Computed values

According to SevenNet-l3i5 (machine-learned potential), Mg2LaZn4 (space group I4/mmm) (remark: without LO-TO splitting) has a highest-frequency Γ mode without LO–TO splitting of 324 cm⁻¹. At the MACE-MPA-0 (machine-learned potential) level, ZrCoNiZn (space group F-43m) (remark: without LO-TO splitting) shows a highest-frequency Γ mode without LO–TO splitting of 211 cm⁻¹. At the SevenNet-l3i5 (machine-learned potential) level, Au4Ag5In (space group C2/m) (remark: without LO-TO splitting) shows a highest-frequency Γ mode without LO–TO splitting of 146 cm⁻¹. At the MACE-MPA-0 (machine-learned potential) level, TaNi5 (space group C2/m) (remark: without LO-TO splitting) shows a highest-frequency Γ mode without LO–TO splitting of 227 cm⁻¹.